Simulation summary

Q: What does MACE-MPA-0 (machine-learned potential) give for BAl3P3Sb in P3m1, #156?
A: The volume is 20.3 Å³/atom.

Task: estimate the r2SCAN+SOC result for AlCuPd2 in Cmmm, #65.
Answer: density of states within about 0.2 eV of the Fermi level 0.272 states/eV per atom and mean Fermi velocity 8.012 10⁵ m/s

Task: estimate the PBE0 result for Ru3As7P5 in P1.
Answer: theoretical smallest direct gap 2.361 eV

Q: What does MACE-MPA-0 (machine-learned potential) give for MgY2O4 in Cmcm?
A: The formation energy is -3.21 eV/atom.